DFT results

* BaBiBS4 [C2/m]: WC (remark: doubtful: it includes the strain energy of another functional's geometry) formation energy -1.03 eV/atom